DFT results

DFT-HSE06 gives Sn₅Ge (Ccce) a theoretical band gap of 0.55 eV. DFT-r2SCAN gives the (112) surface of Ag₃Mn (Imma) a surface energy of 1.18 J/m2. DFT-r2SCAN gives the (101) surface of GaCd₂Mg₄Li (I4/mcm) a surface energy of 0.67 J/m2. r2SCAN+rVV10 gives the (20-3) surface of OF (C2/c) a surface energy of 0.11 J/m2.